- NaLi3Cl4 in Pm-3m: rSCAN (remark: doubtful: it includes the strain energy of another functional's geometry) E_mix (ref. LiCl and NaCl, both Fm-3m) 30.72 meV atom⁻¹
- Na3LiCl4 in Pm-3m: rSCAN (remark: doubtful: it includes the strain energy of another functional's geometry) E_mix (ref. LiCl and NaCl, both Fm-3m) 23.96 meV atom⁻¹